Computed values

compound  space group  system  method  quadrupole coupling eQVzz/h of ²⁷Al [MHz]  net spin on the atom (in its Voronoi cell) [electrons]
wurtzite aluminum nitride  -  zinc-vacancy pair (Zn_Al–V_Al), charge -1, spin 3/2, about Cs symmetry, nucleus: Al with 4 N at 1.86 to 1.89 Å, 5.02 Å from the atom with the most spin, mean of 2 alike  DD-PBE0 on HSE06 geometries  -2.77  -0.001
alpha-alumina  No. 167  substitutional osmium impurity at the aluminum site (Os_Al), charge 0, spin 1/2, about C3 symmetry, nucleus: Al with 6 O at 1.85 to 1.97 Å, 2.81 Å from the atom with the most spin, mean of 3 alike  PBEsol on HSE06 geometries  -1.73  0.002